Simulation summary

sX-LDA run on (110) cubic francium iron fluoride Fr₃FeF₆ surface in Fm-3m, d_slab = 13.5 Å finished: theoretical band gap = 6.8 eV
PBEsol+SOC run on AmCl3 in P63/m, (0001) surface, 8.2 Å film (remark: doubtful) finished: theoretical band gap = 0.0 eV
DFT (PBEsol) run on Ta5Mo3 in P4/mmm, (110) surface, 6.8 Å film finished: theoretical band gap = 0.0 eV
r2SCAN meta-GGA run on (110) cubic Nb-W-Mo compound NbWMo₂ surface in F-43m, d_slab = 9.0 Å finished: theoretical band gap = 0.0 eV
HSE06 hybrid DFT run on Cs2MgCl4 in I4/mmm, (001) surface, 8.4 Å film finished: theoretical band gap = 5.8 eV
CAM-B3LYP run on monoclinic In₂Al₃As₂Sb₃ in Cm finished: theoretical band gap = 3.9 eV
HSE06 hybrid DFT run on (11-20) rhombohedral Hf₂PSe surface in R3m, d_slab = 3.6 Å finished: theoretical band gap = 0.0 eV
r2SCAN meta-GGA run on cubic cesium potassium molybdenum chloride Cs₂KMoCl₆ in Fm-3m finished: theoretical band gap = 2.5 eV
HSE06 hybrid DFT run on (010) orthorhombic YB₂C surface in Pbam, d_slab = 13.6 Å finished: theoretical band gap = 0.0 eV
HSE06+D3 run on monoclinic Mo₃WSe₄Te₄ in Cm, ultrathin sheet, 1L finished: theoretical band gap = 1.9 eV
r2SCAN+SOC run on (10-11) hexagonal scandium selenide Sc₂Se surface in P6₃/mmc, d_slab = 8.9 Å finished: theoretical band gap = 0.0 eV
r2SCAN meta-GGA run on Ti6Ru5Ir in Immm, (001) surface, 6.5 Å film finished: theoretical band gap = 0.0 eV
HISS run on In4GaP4As in Imm2, (010) surface, 6.2 Å film finished: theoretical band gap = 1.0 eV
vdW-DF2 run on Y3Pd2Sn3 in P-62m, (10-10) surface, 13.1 Å film finished: theoretical band gap = 0.0 eV
HSE06 hybrid DFT run on (10-10) hexagonal hafnium platinum aluminum germanide Hf₃PtAl₃Ge₂ surface in P-62m, d_slab = 11.7 Å finished: theoretical band gap = 0.0 eV
HSE06 hybrid DFT run on Ag5Cu4 in Fmm2, (100) surface, 7.8 Å film finished: theoretical band gap = 0.0 eV